DFT results

Compound  Space group  System  Functional  Remark  Result  expt.
GeSi2O6  C2  +0.75% uniaxial strain along [001]  PBEsol  doubtful  reciprocal of the direction-averaged inverse hole effective mass 3.571 m₀  -
Ba2TiTaO6  P4/mmm, No. 123  +2% biaxial strain parallel to (100)  PBEsol  -  density of states N(E) averaged over approximately EF ± 0.2 eV 0.252 states/eV per atom  -
BaSrOSe  P4/mmm  -  GW (G₀W₀@PBE)  -  computed minimum vertical band gap 2.688 eV  -
CdHgZn2Te4  Cm, No. 8  +2% strain applied along the [010] axis  PBE  -  computed minimum vertical band gap 0.289 eV  -
zinc-blende SiGe  F-43m, No. 216  +1.5% biaxial strain parallel to (001)  SevenNet-0 (machine-learned potential)  -  lowest zone-center optical phonon frequency (negative if imaginary) 326.7 cm^-1  -
CdZnO2  P3m1  -  PBE+D4  -  volume per atom 14 A^3/atom  -
iron  I4/mmm, No. 139  -  PBE  -  transverse sound velocity vt of the polycrystalline aggregate 3.716 km s⁻¹; elastic-constant Debye temperature TD 555.9 K  Fe (Im-3m): transverse speed of sound = 3200 m/s, or 3.2 km/s; Fe (α, bcc, Im-3m): Debye temperature = 467 K
L12 Pd3Pt  Pm-3m, No. 221  -  PBE  -  density of states N(E) averaged over approximately EF ± 0.2 eV 1.994 states/eV per atom; average band velocity magnitude at EF 2.635 10⁵ m/s; G_Hill 51.58 GPa; E_VRH 141.8 GPa; elastic tensor component C11 231.5 GPa; elastic tensor component C12 168.1 GPa  -
PdBi2  Pnnm, No. 58  -  r2SCAN+rVV10  -  density of states N(E) averaged over approximately EF ± 0.4 eV 0.423 states/eV per atom  -
zinc-blende gallium phosphide  F-43m, No. 216  -  HSE06@PBE  -  computed minimum vertical band gap 2.456 eV  smallest direct gap = 2.78 eV (zincblende, 300 K)
GeSi13  R3  -  rev-vdW-DF2  -  computed minimum vertical band gap 1.435 eV  -
thallium bismuth sulfide  R-3m, No. 166  -0.75% biaxial strain parallel to (0001)  HSE06@PBE  -  computed bandgap 0.9 eV  unstrained TlBiS2 (R-3m): band gap = 0.4 eV
AuAg2PdIn  R3m  -3.6% biaxial strain in the (0001) plane, other dimensions held  LDA  -  computed bandgap 0.0 eV  -
Be2InN2Cl  P-6m2, No. 187  -  PBE  -  volume per atom 11 A^3/atom  -
Ti2Nb2VN5  I4mm, No. 107  +1% biaxial strain parallel to (100)  PBEsol  -  volume per atom 10 A^3/atom  -
GeSi2N4  Cc  +2% biaxial strain in the (001) plane  PBEsol  -  a 6.693 Å; unit-cell edge length b 9.546 Å; length of lattice vector c 5.698 Å; mass density 4.163 g/cm3; mean nearest-neighbor separation 1.770 Å; shortest center-to-vertex distance in the Ge coordination polyhedron 1.837 Å  -